Simulation summary

compound; symmetry; method; shortest Mo–C bond length [Å]; shortest Zr–C bond length [Å]; nearest-neighbour In–In distance [Å]
In3Mo2Zr4C3; C2/c, no. 15; r²SCAN; 2.13; 2.28; 2.99